{"formula": "monoclinic HfO2", "sg": "P21/c", "case": "Si on Hf's site next to Sr on Hf's site, charge -1, spin 1/2, about C1 symmetry, nucleus: Si with 5 O at 1.67 to 1.84 Å, part of the defect, 3.0 Å from the atom with the most spin", "xc": "DFT-HSE06", "remark": "this charge is never the stable one", "net spin on the atom (in its Voronoi cell) [electrons]": -0.003, "net s spin on the atom (in its PAW sphere) [electrons]": -0.002, "net p spin on the atom (in its PAW sphere) [electrons]": -0.004, "net d spin on the atom (in its PAW sphere) [electrons]": 0.001}
{"formula": "Si", "case": "Zn substitutional paired with Ni at an interstitial site (Zn_{Si}–Ni_{i}), charge -1, spin 1/2, about Cs symmetry, nucleus: Ni with 5 Si at 2.30 to 2.34 Å and 1 Zn at 2.38 Å, part of the defect and with the most spin", "xc": "DD-PBE0 on HSE06 geometries", "net spin on the atom (in its Voronoi cell) [electrons]": 0.231}
{"formula": "4H-SiC", "case": "substitutional B impurity at the Si site paired with a substitutional Cl impurity at the C site (B_{Si}–Cl_{C}), 4H polytype, charge -1, spin 1/2, on the hexagonal site of C and the quasi-cubic site of Si, about C1 symmetry, nucleus: C with 4 Si at 1.88 to 1.89 Å, 4.42 Å from the atom with the most spin", "xc": "r²SCAN on HSE06 geometries", "net spin on the atom (in its Voronoi cell) [electrons]": 0.016}